Within HSE06, near-interfacial V_O defect with one N atom added, a-SiO2 on a-InGaZnO4 (2.2 Å deep in a-InGaZnO4, measured from interface 2) (remark: one site in one model; the defect moves or rebonds away from this site; an unsure charge correction; a lower structure may be missing; the passivant doesn't stay bonded at the defect; includes a wider rearrangement of the stack; not checked against measurements) is found to have an energy required to remove the N atom to a free atom, with the Fermi level at the VBM of amorphous InGaZnO4 of 8.07 eV and an E_bind of N (isolated-atom reference, positive = stable against loss of the atom), EF at mid-gap of amorphous InGaZnO4 of 4.14 eV.
near-interfacial V_O defect with one N atom added, a-HfO2 on a-SiO2 (2.7 Å deep in a-HfO2, measured from interface 1) was studied in HSE06 (remark: one site in one model; includes a wider rearrangement of the stack; a lower structure may be missing; not checked against measurements), where its E_bind of N (isolated-atom reference, positive = stable against loss of the atom), EF at mid-gap of amorphous HfO2 equals 3.82 eV.
near-interfacial V_O defect with one N atom added, a-Al2O3 on a-InGaZnO4 (2.0 Å deep in a-Al2O3, measured from interface 2) was studied in HISS (remark: one site in one model; a lower structure may be missing; the passivant doesn't stay bonded at the defect; includes a wider rearrangement of the stack; an unsure charge correction; its depth differs with its charge; not checked against measurements), where its E_bind of N (isolated-atom reference, positive = stable against loss of the atom), EF at mid-gap of amorphous InGaZnO4 equals 1.73 eV.
Within HSE06+D3(BJ), a V_O–N complex near the a-HfO2/1L-MoS2 interface (1.1 Å deep in a-HfO2, measured from interface 1) (remark: one site in one model; the defect moves or rebonds away from this site; a lower structure may be missing; not checked against measurements) is found to have an Eb(N) at constant q = +2 (vs. free N atom, Eb > 0 means bound) of 1.70 eV, an Eb (>0 bound, free N atom reference) with EF at the VBM of ML MoS2 of 2.52 eV, an Eb relative to an isolated N atom (positive if bound), EF at midgap of monolayer MoS2 of 2.33 eV and an energy to remove the bound N as a free atom, with EF at the CBM of monolayer MoS2 of 3.52 eV.
the oxygen-vacancy–nitrogen complex near the interface of a-Al2O3-capped β-Ga2O3(-201) (site 1.1 Å deep in the β-Ga2O3 layer from interface 1) was studied in HSE06 (remark: one site in one model; not checked against measurements), where its Eb(N) at constant q = +1 (vs. free N atom, Eb > 0 means bound) equals 4.19 eV, its Eb(N) at constant q = 0 (vs. free N atom, Eb > 0 means bound) equals 4.58 eV, its binding energy (positive if bound) relative to a free N atom (Fermi level at the VBM of β-Ga2O3) equals 1.42 eV, its binding energy (positive if bound) relative to a free N atom (Fermi level at mid-gap of β-Ga2O3) equals 4.02 eV and its binding energy (positive if bound) relative to a free N atom (Fermi level at the CBM of β-Ga2O3) equals 5.82 eV.